Compound & Space group & Case & Functional & Calculated energy gap [eV] \\
\hline
trigonal S₄Te₂Ti₃ & P3̄m1, No. 164 & lattice fixed to that of Hf₃S₄Te₂ & rev-vdW-DF2 & 0.00 \\
tetragonal Ni₃RuY₄ & I4/mmm, No. 139 & ordering with I4/mmm symmetry, 50% of pairs unlike & OFR2 & 0.00 \\
trigonal AuPt₂Te₆ & P3̄1m, No. 162 & - & PBEsol & 0.00 \\
orthorhombic Hg₃La₂Pt₃ & Amm2, No. 38 & -2.4% isotropic strain within the (001) plane & LDA & 0.00 \\
tetragonal BiNiPd₆ & P4/mmm, No. 123 & +2% uniaxial deformation along [001], cell otherwise fixed & HSE06 & 0.00 \\
orthorhombic ordered Rb₂Zr₀.₅Ti₀.₅P₂ & I222, No. 23 & - & HSE06 & 1.21 \\
monoclinic ordered ZnS₀.₆Se₀.₄ & Cm, No. 8 & - & PBE0 & 3.56 \\
monoclinic Al₂NbPtTa₄ & Pm, No. 6 & - & r2SCAN & 0.00 \\